{"formula": "tetragonal Fe₂Pt₅Ni₂Si", "sg": "P4/mmm, #123", "xc": "PBEsol", "remark": "doubtful", "heat of formation [eV atom⁻¹]": 0.0}
{"formula": "tetragonal CaAgTe₂", "sg": "P4/mmm, #123", "xc": "HSE06", "remark": "doubtful: it includes the strain energy of another functional's geometry", "heat of formation [eV atom⁻¹]": -0.8}
{"formula": "tetragonal Ta₅Cr₄", "sg": "I4/mmm, #139", "xc": "r2SCAN", "heat of formation [eV atom⁻¹]": 0.1}
{"formula": "SnGeSi4N8", "sg": "I-4", "xc": "r2SCAN", "remark": "doubtful: two programs disagree under PBEsol", "heat of formation [eV atom⁻¹]": -0.8}
{"formula": "orthorhombic TiNi₂", "sg": "Immm, #71", "xc": "AM05", "remark": "doubtful: it relaxed to a cell whose proportions differ from the given one's by over 8%", "heat of formation [eV atom⁻¹]": -0.4}
{"formula": "monoclinic In₅N₃As₂", "sg": "C2, #5", "xc": "PBEsol", "heat of formation [eV atom⁻¹]": 0.0}
{"formula": "Gd2AuAs3", "sg": "Pnma", "xc": "PBE+U", "heat of formation [eV atom⁻¹]": -0.9}
{"formula": "tetragonal BaMgCu", "sg": "P4/nmm, #129", "xc": "r²SCAN+rVV10", "remark": "doubtful: it includes the strain energy of another functional's geometry", "heat of formation [eV atom⁻¹]": 0.0}